First-principles data

## underdense amorphous InGaZnO4 of density 5.53 g/cm³, O atom (bonded to 3 In and 1 Zn; 3.61 Å from the defect) at interstitial H (charge -1; as a hydroxyl; nearest metals Zn at 2.4 Å, Ga at 2.5 Å, In at 2.5 Å, In at 2.8 Å and Ga at 3.2 Å)
DFT (r2SCAN) results
remark: such values missed their lab check; a learned potential made the glass; metals trap two of the electrons, and in HSE06 such forms are almost never as stable as charge +1; includes a lasting rearrangement of the glass
¹⁷O quadrupolar coupling constant C_Q: 2.08 MHz
η (EFG): 0.21